DFT results

crystal & symmetry & functional & cell volume per atom [Å3/atom] \\
\hline
O$_4$SiTi & Pmn2$_1$, No. 31 & MACE-MPA-0 (machine-learned potential) & 9.3 \\